| formula | symmetry | theory | result |
|---|---|---|---|
| BiCrPaO6 | P-31c | r2SCAN | ΔEf -2.47 eV atom⁻¹ |
| LiTl3Zr2S6 | C2/m | r2SCAN | conduction-band density-of-states effective mass 3.6 m_0; effective conduction band density of states (300 K) 1.7e+20 cm^-3; energy separation between the two lowest conduction bands 0.04 eV; hole effective mass 0.34 m_0; effective hole mass for density of states calculations 0.43 m_0; effective density of states for holes at T = 300 K 7e+18 cm^-3 |